DFT results

Task: estimate the HSE06 ΔSCF on r2SCAN+rVV10 geometries result for a C atom (in C12H33N4Zr; bonded to 2 H, N and C; C-N 1.48 Å, C-C 1.51 Å) of reacted Zr(NEtMe)4 (turned into C12H33N4Zr (with H from the slab, on O)) on silanol-terminated α-quartz SiO2(0001) slab (geminal SiOH: 9.7 nm⁻²) (areal coverage of 0.70 per square nanometer) (remark: its lab check passed, but had no case like this; other products may be lower).
Answer: core-level C 1s binding energy (from the vacuum level of the adsorbate-free surface, calibrated to one measured line) 291.60 eV

Task: estimate the PBEsol ΔSCF on r2SCAN+rVV10 geometries result for a C atom (bonded to 2 O and C) of intact adsorbed tBuCOOH on hydroxylated monoclinic HfO2(-111), with 2.3 terminal OH and 2.3 bridging OH per nm² (coverage 0.76 per nm²) (remark: its lab check passed, but had no case like this; at best metastable, as a reacted form is lower; less sure, as electrons probably drifted into a level that the hole pulls down).
Answer: core-level C 1s binding energy (from the vacuum level of the adsorbate-free surface, calibrated to one measured line) 293.71 eV

Task: estimate the r2SCAN ΔSCF on r2SCAN+rVV10 geometries result for a C atom (bonded to H, 2 C and Ru; one of 2 alike) of intact adsorbed RuCp2 on pristine Mo(110) (areal coverage of 0.89 per square nanometer) (remark: its lab check passed, but had no case like this; partly dissociated, with a bond stretched by over 18%).
Answer: core-level C 1s binding energy (from the Fermi level, calibrated to one measured line) 284.18 eV

Q: What does r2SCAN ΔSCF on r2SCAN+rVV10 geometries give for a C atom (bonded to 2 H and 2 C; one of 4 alike) of intact adsorbed HexSH on Ru(0001), with a quarter layer of O in hcp hollows (2×2) (coverage 0.99 per nm²) (remark: its lab check passed, but had no case like this; the hole is probably overscreened in this small cell)?
A: The core-level C 1s binding energy (from the Fermi level, calibrated to one measured line) is 284.82 eV.

Q: What does HSE06 ΔSCF on r2SCAN+rVV10 geometries give for a C atom (in a molecule with no bond to the surface; bonded to 3 H and O) of intact adsorbed MeOH on hydroxylated α-Al2O3(0001) surface with 15.3 bridging OH groups per nm² (areal coverage of 0.73 per square nanometer)?
A: The core-level C 1s binding energy (from the vacuum level of the adsorbate-free surface, calibrated to one measured line) is 291.08 eV.

Q: What does PBEsol ΔSCF on r2SCAN+rVV10 geometries give for a C atom (in C10H10Ni; bonded to H and 2 C, and to Si of the surface; one of 2 alike) of reacted NiCp2 (inserted into a surface Si-Si bond) on Si(100)-(2×1), with one H on each dimer atom (coverage 0.85 per nm²) (remark: its lab check passed, but had no case like this; other products may be lower)?
A: The core-level C 1s binding energy (from the vacuum level of the adsorbate-free surface, calibrated to one measured line) is 289.05 eV.

Q: What does PBEsol ΔSCF on r2SCAN+rVV10 geometries give for a C atom (in CH3; bonded to 3 H, and to O of the surface) of reacted AlMe2Cl (split into CH3AlCl (on Ir and O) and CH3 (on O)) on Ir(111)-(2×2) with 0.25 ML of O in fcc sites (areal coverage of 0.98 per square nanometer) (remark: its lab check passed, but had no case like this; other products may be lower)?
A: The core-level C 1s binding energy (from the Fermi level, calibrated to one measured line) is 285.38 eV.

Task: estimate the r2SCAN ΔSCF on r2SCAN+rVV10 geometries result for a C atom (in C4H12HfN2; bonded to 3 H and N; one of 4 alike) of the adsorbed product of the step N-H* + N-Hf(NMe2)3* → (N)2Hf(NMe2)2* + HNMe2 (earlier: Hf(NMe2)4 binds at N-H and loses NMe2 as HNMe2) on NH2/NH-terminated β-Si3N4(0001) with 6.0 NH2 nm⁻² and 6.0 NH nm⁻² (areal coverage of 0.67 per square nanometer) (remark: its lab check passed, but had no case like this; the product may have lower forms).
Answer: core-level C 1s binding energy (from the vacuum level of the adsorbate-free surface, calibrated to one measured line) 289.77 eV